Computed values

Formula	Case	Method	Remark	Eup − E_down per unit area [J m⁻²]
(001)-oriented polar orthorhombic Hf₀.₅Zr₀.₅O₂ (space group Pca2_1) between short-circuited nitrogen-terminated TiN(111) electrodes	8 cation planes thick, ordered alloy, rock-salt TiN strained to fit the film, abrupt single-domain model, polarization counted from cubic fluorite, with 1 O added for each outermost cation at its top interface	LDA on r²SCAN+rVV10 geometries	not checked against measurements; an electrode reconstructed	0.31
a shorted capacitor of polar (Pca21) Hf0.5Zr0.5O2 (001) between Mo(110) electrodes	8 cation planes thick, ordered alloy, bcc Mo strained to fit the film, abrupt single-domain model, polarization counted from cubic fluorite, with Ti in place of the metal of the electrode's first plane at its top interface	spin-polarized r²SCAN+rVV10 on geometries relaxed without spin	not checked against measurements	0.64